[TM] Al4 Co2 Ir1(0001) slab (space group R-3m), d_slab = 19.4 Å: density of states within about 0.2 eV of the Fermi level = 0.617 states/eV per atom
[HSE06 hybrid DFT] Co4 Fe1 Pt5 (space group Pmmm): density of states within about 0.2 eV of the Fermi level = 0.377 states/eV per atom, spin polarisation near the Fermi level = -37.64 %, largest spin moment on one atom = 3.603 μB
[DFT (PBEsol)] Si4 Ti3 Zr2(010) slab (space group P2_1/c), d_slab = 6.8 Å: density of states within about 0.2 eV of the Fermi level = 0.929 states/eV per atom
[DFT (PBEsol)] In1 Pd2 Ti2, (100)-oriented slab, ~11 Å thick, indexed on the ordered crystal's axes (remark: doubtful: the cells may be in different spin or electronic states, so their differences needn't come from the stated change): density of states within about 0.2 eV of the Fermi level = 1.241 states/eV per atom